iridium monosilicide (space group #62), bound S–vacancy pair, with the vacancy on the Ir site,, S coordination: 4 Si + 1 Ir by DFT (r2SCAN) → lowest of the three local vibrational mode energies of S (host atoms fixed) 33 meV, energy quantum of the second-highest of the three localised sulfur vibrations with the host held fixed 43 meV, highest vibrational mode energy ħω of S (host atoms fixed) 43 meV